{"formula": "orthorhombic Na2HgSiS2Se2", "sg": "Fmm2", "xc": "GGA-PBEsol", "E_form [eV atom⁻¹]": -0.70}
{"formula": "rhombohedral RbClF2", "sg": "R-3m", "xc": "PET-MAD-S 1.6 (machine-learned potential)", "E_form [eV atom⁻¹]": -1.81}
{"formula": "tetragonal ZrPd8", "sg": "I4/mmm", "xc": "mBEEF", "remark": "doubtful: it includes the strain energy of another functional's geometry", "E_form [eV atom⁻¹]": -0.46}
{"formula": "hexagonal silicon phosphide", "sg": "P6_3/mmc", "experiment": "SiP (Cmc21): formation enthalpy -61.9 kJ/mol (298 K)", "xc": "r2SCAN+D3(BJ)", "E_form [eV atom⁻¹]": 0.11}
{"formula": "LuTaAs2", "sg": "P63/mmc", "xc": "GGA-PBEsol", "E_form [eV atom⁻¹]": -0.85}
{"formula": "wolframite-type magnesium molybdate", "experiment": "MgMoO4 (C2/m): formation enthalpy -1400.1 kJ/mol (298 K)", "xc": "WC", "E_form [eV atom⁻¹]": -2.51}
{"formula": "BaCaAu4Si4", "sg": "Cmmm", "xc": "optB88-vdW", "remark": "doubtful: it includes the strain energy of another functional's geometry", "E_form [eV atom⁻¹]": -0.43}
{"formula": "orthorhombic RhAuAg4", "sg": "Pmmm", "xc": "HSE", "E_form [eV atom⁻¹]": 0.08}
{"formula": "tetragonal FeCo4Ga3", "sg": "P4/mmm", "xc": "GGA-PBEsol", "E_form [eV atom⁻¹]": -0.26}
{"formula": "Sc2Cu2Zn", "sg": "Immm", "xc": "WC", "remark": "doubtful: it includes the strain energy of another functional's geometry", "E_form [eV atom⁻¹]": -0.29}
{"formula": "Ta8SiC3", "sg": "P-3m1", "xc": "r2SCAN+SOC", "E_form [eV atom⁻¹]": -0.41}
{"formula": "monoclinic CdZn3W4O16", "sg": "P2", "xc": "LDA", "remark": "doubtful: it includes the strain energy of another functional's geometry", "E_form [eV atom⁻¹]": -2.24}
{"formula": "rhombohedral Pb4STe3", "sg": "R-3m", "xc": "SCAN", "E_form [eV atom⁻¹]": -0.45}
{"formula": "cubic TiNiCo4", "sg": "F-43m", "xc": "optB88-vdW", "E_form [eV atom⁻¹]": -0.13}
{"formula": "orthorhombic MgAgZn", "sg": "Imma", "xc": "MACE-MPA-0 (machine-learned potential)", "E_form [eV atom⁻¹]": -0.16}
{"formula": "rhombohedral Hf2NiAl3", "sg": "R-3m", "xc": "SCAN", "E_form [eV atom⁻¹]": -0.58}